When Fr₃Cs₃H₂F₄ in C2/m is calculated with r²SCAN, the mean distance from Fr to its 6 nearest neighbours is 3.112 Å and the mean distance from Cs to its 6 nearest neighbours is 3.081 Å. When FrCs₅H₂F₄ in C2/m is calculated with r²SCAN, the mean distance from Fr to its 6 nearest neighbours is 3.074 Å and the mean distance from Cs to its 6 nearest neighbours is 3.072 Å.